DFT results

tetragonal SiS2 (space group I-42d), Ni on Si's site
functional: r²SCAN, against HSE06's band edges
donor depth below E<sub>c</sub>: 3.69 eV
acceptor ionization energy ΔE<sub>A</sub> from the valence band edge: 1.38 eV
deepest defect level measured from the nearest band edge: 1.63 eV

Mg<sub>4</sub>ZnSe<sub>5</sub> (space group R3m, no. 160), Si incorporated on the Se sublattice (SiSe)
functional: r²SCAN+rVV10, against HSE06's band edges
donor depth below E<sub>c</sub>: 1.80 eV
acceptor ionization energy ΔE<sub>A</sub> from the valence band edge: 2.18 eV
deepest defect level measured from the nearest band edge: 1.25 eV

Cu<sub>2</sub>InAlTe<sub>4</sub> (space group I-4, no. 82), Co incorporated on the Cu sublattice (CoCu)
functional: r²SCAN+rVV10, against HSE06's band edges
donor depth below E<sub>c</sub>: 1.00 eV
deepest defect level measured from the nearest band edge: 0.55 eV
defect luminescence band maximum: 0.63 eV
defect capture barrier E<sub>b</sub> (classical): 0.27 eV

AcH<sub>2</sub>I (space group P-3m1, no. 164), S incorporated on the I sublattice (SI)
functional: r²SCAN+rVV10, against HSE06's band edges
donor depth below E<sub>c</sub>: 1.71 eV
acceptor ionization energy ΔE<sub>A</sub> from the valence band edge: 1.80 eV
deepest defect level measured from the nearest band edge: 1.71 eV

MgB<sub>7</sub> (magnesium heptaboride) (space group Imma, no. 74), Ag interstitial defect (Ag<sub>i</sub>)
functional: a hydrogen-like model (on r²SCAN's band mass)
remark: a hydrogen-like estimate
donor depth below E<sub>c</sub>: 0.01 eV
deepest defect level measured from the nearest band edge: 0.01 eV

Sr9Sn3O2 (space group P-3m1), interstitial Cl
functional: a hydrogen-like model (on r²SCAN's band mass)
remark: a hydrogen-like estimate
donor depth below E<sub>c</sub>: 0.00 eV
deepest defect level measured from the nearest band edge: 0.00 eV

Gd2S3-type yttrium(III) oxide (space group Pnma, no. 62), Sr incorporated on the Y sublattice (SrY)
functional: r²SCAN, against HSE06's band edges
donor depth below E<sub>c</sub>: 3.53 eV
acceptor ionization energy ΔE<sub>A</sub> from the valence band edge: 0.75 eV
deepest defect level measured from the nearest band edge: 0.75 eV

MgCdSi<sub>2</sub>P<sub>4</sub> (space group I-4, no. 82), B interstitial defect (B<sub>i</sub>)
functional: r²SCAN, against HSE06's band edges
donor depth below E<sub>c</sub>: 0.65 eV

MgZnSi<sub>2</sub>As<sub>4</sub> (space group I-4, no. 82), Fe incorporated on the Si sublattice (FeSi)
functional: r²SCAN, against HSE06's band edges
donor depth below E<sub>c</sub>: 1.68 eV
acceptor ionization energy ΔE<sub>A</sub> from the valence band edge: 0.51 eV
deepest defect level measured from the nearest band edge: 0.51 eV
defect luminescence band maximum: 1.17 eV
defect capture barrier E<sub>b</sub> (classical): 2.56 eV

Bi<sub>2</sub>O<sub>2</sub>S (bismuth oxysulphide) (space group Pnnm, no. 58), interstitial S (S<sub>i</sub>)
functional: r²SCAN, against HSE06's band edges
donor depth below E<sub>c</sub>: 0.91 eV
deepest defect level measured from the nearest band edge: 0.66 eV

LiSrYS3 (space group C2/m), interstitial H
functional: r²SCAN, against HSE06's band edges
donor depth below E<sub>c</sub>: 0.46 eV
deepest defect level measured from the nearest band edge: 0.46 eV
acceptor ionization energy ΔE<sub>A</sub> from the valence band edge: 2.15 eV
formation energy of interstitial H⁺ with the Fermi level at the valence band maximum: -0.46 eV

ZnSiO3 (space group Ibam), interstitial Na
functional: r²SCAN, against HSE06's band edges
remark: relaxed again into space group Pbca, with a volume 21% smaller than its try's
donor depth below E<sub>c</sub>: 0.47 eV
deepest defect level measured from the nearest band edge: 0.47 eV

CeNBr (space group P4/nmm, no. 129), interstitial N (N<sub>i</sub>)
functional: r²SCAN, against HSE06's band edges
remark: relaxed again to a c axis 13% longer than its try's
donor depth below E<sub>c</sub>: 1.06 eV
acceptor ionization energy ΔE<sub>A</sub> from the valence band edge: 1.47 eV
deepest defect level measured from the nearest band edge: 1.23 eV

wurtzite zinc(II) oxide (space group P6<sub>3</sub>mc, no. 186), Au interstitial defect (Au<sub>i</sub>)
functional: a hydrogen-like model (on r²SCAN's band mass)
remark: a hydrogen-like estimate
donor depth below E<sub>c</sub>: 0.03 eV
deepest defect level measured from the nearest band edge: 0.03 eV

corundum-type Mg<sub>4</sub>Nb<sub>2</sub>O<sub>9</sub>, Ga interstitial defect (Ga<sub>i</sub>)
functional: r²SCAN, against HSE06's band edges
donor depth below E<sub>c</sub>: 0.99 eV
acceptor ionization energy ΔE<sub>A</sub> from the valence band edge: 4.42 eV
deepest defect level measured from the nearest band edge: 1.41 eV

MgGeAs2 (space group I-42d), Rh on Ge's site
functional: r²SCAN, against HSE06's band edges
donor depth below E<sub>c</sub>: 0.91 eV
acceptor ionization energy ΔE<sub>A</sub> from the valence band edge: 1.00 eV
deepest defect level measured from the nearest band edge: 0.59 eV

Be<sub>2</sub>SnSiP<sub>4</sub> (space group I-4, no. 82), H interstitial defect (H<sub>i</sub>)
functional: r²SCAN, against HSE06's band edges
donor depth below E<sub>c</sub>: 0.44 eV
deepest defect level measured from the nearest band edge: 0.44 eV
acceptor ionization energy ΔE<sub>A</sub> from the valence band edge: 1.20 eV
formation energy of interstitial H⁺ with the Fermi level at the valence band maximum: 0.92 eV

Ag2HgGeTeSe3 (space group Cm), interstitial Ag
functional: a hydrogen-like model (on r²SCAN+rVV10's band mass)
remark: a hydrogen-like estimate
donor depth below E<sub>c</sub>: 0.01 eV
deepest defect level measured from the nearest band edge: 0.01 eV

SrO2 (space group I4/mmm), N on O's site
functional: r²SCAN, against HSE06's band edges
donor depth below E<sub>c</sub>: 3.50 eV
deepest defect level measured from the nearest band edge: 1.89 eV
acceptor ionization energy ΔE<sub>A</sub> from the valence band edge: 2.79 eV
defect capture barrier E<sub>b</sub> (classical): 0.40 eV
acceptor-related emission peak energy: 1.46 eV

Hg<sub>3</sub>SeS<sub>2</sub> (space group Cc, no. 9), F interstitial defect (F<sub>i</sub>)
functional: a hydrogen-like model (on r²SCAN+rVV10's band mass)
remark: a hydrogen-like estimate
donor depth below E<sub>c</sub>: 0.00 eV
deepest defect level measured from the nearest band edge: 0.00 eV

In4Sn3O12 (space group P-1), interstitial Mg
functional: a hydrogen-like model (on r²SCAN's band mass)
remark: a hydrogen-like estimate
donor depth below E<sub>c</sub>: 0.01 eV
deepest defect level measured from the nearest band edge: 0.04 eV

Cu2HgSiTe2S2 (space group C2), interstitial Al
functional: r²SCAN, against HSE06's band edges
donor depth below E<sub>c</sub>: 0.13 eV
deepest defect level measured from the nearest band edge: 0.31 eV

Ag<sub>2</sub>HgGeSeS<sub>3</sub> (space group Cm, no. 8), Cr incorporated on the Ag sublattice (CrAg)
functional: r²SCAN, against HSE06's band edges
donor depth below E<sub>c</sub>: 0.04 eV
deepest defect level measured from the nearest band edge: 0.28 eV
defect luminescence band maximum: 0.55 eV
defect capture barrier E<sub>b</sub> (classical): 0.36 eV

Sr<sub>4</sub>HfO<sub>6</sub> (space group R-3c, no. 167), Zn interstitial defect (Zn<sub>i</sub>)
functional: r²SCAN, against HSE06's band edges
donor depth below E<sub>c</sub>: 2.01 eV
deepest defect level measured from the nearest band edge: 2.01 eV

ZrO<sub>2</sub> (zirconium oxide) (space group P4<sub>2</sub>/nmc, no. 137), Zn interstitial defect (Zn<sub>i</sub>)
functional: r²SCAN, against HSE06's band edges
donor depth below E<sub>c</sub>: 0.78 eV
deepest defect level measured from the nearest band edge: 0.78 eV

In<sub>4</sub>AsP<sub>3</sub> (space group P-43m, no. 215), Mg interstitial defect (Mg<sub>i</sub>)
functional: a hydrogen-like model (on r²SCAN+rVV10's band mass)
remark: a hydrogen-like estimate
donor depth below E<sub>c</sub>: 0.01 eV
deepest defect level measured from the nearest band edge: 0.03 eV

La<sub>3</sub>Sc<sub>5</sub>O<sub>12</sub> (space group Ia-3d, no. 230), Mn incorporated on the Sc sublattice (MnSc)
functional: r²SCAN, against HSE06's band edges
donor depth below E<sub>c</sub>: 2.59 eV
acceptor ionization energy ΔE<sub>A</sub> from the valence band edge: 3.00 eV
deepest defect level measured from the nearest band edge: 2.59 eV

Mg<sub>3</sub>CdSe<sub>4</sub> (space group P-43m, no. 215), Tl incorporated on the Cd sublattice (TlCd)
functional: r²SCAN+rVV10, against HSE06's band edges
donor depth below E<sub>c</sub>: 1.10 eV
acceptor ionization energy ΔE<sub>A</sub> from the valence band edge: 2.44 eV
deepest defect level measured from the nearest band edge: 1.10 eV

Ag<sub>2</sub>CdSnTe<sub>3</sub>S (space group Cm, no. 8), Cu interstitial defect (Cu<sub>i</sub>)
functional: a hydrogen-like model (on r²SCAN+rVV10's band mass)
remark: a hydrogen-like estimate
donor depth below E<sub>c</sub>: 0.01 eV
deepest defect level measured from the nearest band edge: 0.01 eV

WO<sub>3</sub> (tungstic oxide) (space group Pbcm, no. 57), As incorporated on the W sublattice (AsW)
functional: r²SCAN, against HSE06's band edges
donor depth below E<sub>c</sub>: 1.65 eV
acceptor ionization energy ΔE<sub>A</sub> from the valence band edge: 1.25 eV
deepest defect level measured from the nearest band edge: 1.25 eV
defect luminescence band maximum: 0.58 eV
defect capture barrier E<sub>b</sub> (classical): 0.06 eV

AgHg<sub>2</sub>AlS<sub>4</sub> (space group I-42m, no. 121), Na interstitial defect (Na<sub>i</sub>)
functional: a hydrogen-like model (on r²SCAN's band mass)
remark: a hydrogen-like estimate
donor depth below E<sub>c</sub>: 0.01 eV
deepest defect level measured from the nearest band edge: 0.01 eV

Zn<sub>3</sub>TeSe<sub>2</sub> (space group Cc, no. 9), Ge incorporated on the Se sublattice (GeSe)
functional: r²SCAN+rVV10, against HSE06's band edges
donor depth below E<sub>c</sub>: 1.85 eV
defect luminescence band maximum: 0.31 eV
defect capture barrier E<sub>b</sub> (classical): 0.08 eV